Task: estimate the r²SCAN+rVV10 result for perovskite CdZrO3 (stress-free, space group R3c, pseudocubic axes a ≤ b ≤ c) (remark: not checked against measurements).
Answer: mean Zr polar displacement along the a axis 0.105 Å, mean polar off-centring of zirconium along the b axis 0.105 Å, mean polar displacement Δ_Zr along c 0.105 Å and ionic contribution to the polarization based on formal charges 44.4 μC/cm2

Task: estimate the LDA result for the Ruddlesden-Popper phase Sr3Zr2O7 ((001) film at +2% biaxial strain, space group Cmc21, the ideal Ruddlesden-Popper cell's axes a ≤ b) (remark: not checked against measurements).
Answer: mean Zr polar displacement along the a axis 0.034 Å, mean polar off-centring of zirconium along the b axis 0.034 Å, mean polar displacement Δ_Zr along c 0.000 Å and ionic contribution to the polarization based on formal charges 9.3 μC/cm2

Q: What does r²SCAN+rVV10 give for BaZrO3 (perovskite) ((001) film at +3% biaxial strain, space group Ima2, pseudocubic axes a ≤ b) (remark: not checked against measurements; functionals disagree on how polar it is; its symmetry isn't settled)?
A: The mean Zr polar displacement along the a axis is 0.010 Å, the mean polar off-centring of zirconium along the b axis is 0.010 Å and the mean polar displacement Δ_Zr along c is 0.000 Å.

Q: What does r²SCAN+rVV10 give for SrZrO3 (perovskite, 8 f.u. cell, 4 Ba in place of Sr) (a single unstressed quasirandom supercell of Pmm2 symmetry, pseudocubic cell edges a ≤ b ≤ c) (remark: not checked against measurements; includes local shifts around the defects)?
A: The mean Zr polar displacement along the a axis is 0.000 Å, the mean polar off-centring of zirconium along the b axis is 0.000 Å, the mean polar displacement Δ_Zr along c is 0.002 Å and the ionic contribution to the polarization based on formal charges is 0.4 μC/cm2.

Q: What does GGA-PBEsol give for Ruddlesden-Popper Ca3Zr2O7 ((001) film at +2% biaxial strain, space group Cmc21, the ideal Ruddlesden-Popper cell's axes a ≤ b) (remark: not checked against measurements)?
A: The mean Zr polar displacement along the a axis is 0.054 Å, the mean polar off-centring of zirconium along the b axis is 0.054 Å and the mean polar displacement Δ_Zr along c is 0.000 Å.

Q: What does r²SCAN+rVV10 give for BaZrO3 (perovskite, 8 f.u. cell, 1 Ca in place of Ba) (stress-free, space group Pm, pseudocubic axes a ≤ b ≤ c) (remark: not checked against measurements; includes local shifts around the defects)?
A: The mean Zr polar displacement along the a axis is 0.000 Å, the mean polar off-centring of zirconium along the b axis is 0.039 Å and the mean polar displacement Δ_Zr along c is 0.020 Å.